Calculated properties

CuAgAu [C2/m] by r2SCAN -> mean interband ε2 from 800 to 2500 nm 27
LaCoGe₂ [Cmcm] by r2SCAN -> energy of formation -0.66 eV per atom